First-principles data

r2SCAN meta-GGA gives monoclinic CaO3Se (P21/c, monoclinic) a ΔEf of -2.04 eV/atom.